formula & symmetry & case & functional & remark & result \\
\hline
ordered TiSi$_{0.5}$Ge$_{0.5}$(010) slab & P-6m2, no. 187 & 5.2 Å film & r²SCAN & doubtful: it includes the strain energy of another functional's geometry & surface energy 1.8 J/m² \\
Ga$_{8}$AlInAs$_{10}$ & P-4, no. 81 & - & PBE+D3(BJ) & doubtful: it includes the strain energy of another functional's geometry & energy of formation -0.3 eV per atom \\